* monoclinic Ag1 Ga1 S1 Se1 (Cc), (111̄)-oriented surface: r2SCAN+rVV10 surface energy 0.54 J m⁻²